Computed values

Crystal & Symmetry & Case & Functional & Remark & Result \\
\hline
LaAu6(100) surface & #15 & 7.7 Å film & OFR2 & - & workfunction 4.58 eV \\
MgPb5S2Se4 & #2 & Va(Se)^{×} (next to 6 Pb), 36-atom cell, from the pure elements & DFT (r2SCAN) & doubtful: it includes the strain energy of another functional's geometry & energy of formation 2.24 eV \\